Computed values

Task: estimate the r²SCAN+rVV10 result for BaAu2S2 [I41/amd, No. 141].
Answer: formation energy -1.07 eV/atom